Computed values

[r2SCAN+rVV10] hydrogenated amorphous silicon carbonitride (SiCN:H) with 21% H (modelled as Si46N32C26H28), reaction Si-N + HF → Si-F + H-N of one molecule with one Si-N bond, at one 1.79 Å bond picked for a low product, with the attacked Si bonded to 1 H and 3 N, and the leaving N to 3 Si at angles of 89° and 120° to the bond, with the molecule beside it, before it reacts (remark: the glass is a bond-switching model): separation between the Si under attack and the departing N = 1.79 Å, distance of the molecule's fluorine atom from the attacked silicon atom = 3.63 Å, r(F_mol···H_transferred) = 0.97 Å, interatomic distance between the departing N and the migrating H = 4.13 Å
[r2SCAN+rVV10] amorphous SiN:H network in which H makes up 20% of the atoms (Si44N62H26 cell), reaction Si-N + CH3OH → Si-OCH3 + H-N of one molecule with one Si-N bond, at one 1.76 Å bond picked as typical, with the attacked Si bonded to 4 N, and the leaving N to 1 H and 2 Si at angles of 103° and 121° to the bond, with the molecule beside it, before it reacts (remark: the glass is a bond-switching model; other bonds change too): separation between the Si under attack and the departing N = 1.80 Å, distance of the molecule's oxygen atom from the attacked silicon atom = 4.07 Å, r(O_mol···H_transferred) = 1.05 Å, interatomic distance between the departing N and the migrating H = 1.62 Å
[r2SCAN+rVV10] Si2N2O in non-crystalline form, reaction Si-N + HBr → Si-Br + H-N of one molecule with one Si-N bond, at one 1.73 Å bond picked for a low transition state, with the attacked Si bonded to 1 O and 3 N, and the leaving N to 3 Si at angles of 93° and 156° to the bond, with the molecule beside it, before it reacts (remark: a learned potential made the glass): separation between the Si under attack and the departing N = 1.74 Å, distance of the molecule's bromine atom from the attacked silicon atom = 3.51 Å, r(Br_mol···H_transferred) = 1.48 Å, interatomic distance between the departing N and the migrating H = 3.35 Å
[r2SCAN+rVV10] hydrogenated amorphous silicon carbon nitride (SiCN:H) with 39 at.% H (model composition Si36N22C28H54), reaction Si-N + H2S → Si-SH + H-N of one molecule with one Si-N bond, at one 1.75 Å bond picked as typical, with the attacked Si bonded to 1 N and 3 C, and the leaving N to 3 Si at angles of 119° and 143° to the bond, in the product (remark: the glass is a bond-switching model): separation between the Si under attack and the departing N = 2.78 Å, distance of the molecule's sulfur atom from the attacked silicon atom = 2.22 Å, r(S_mol···H_transferred) = 4.28 Å, interatomic distance between the departing N and the migrating H = 1.01 Å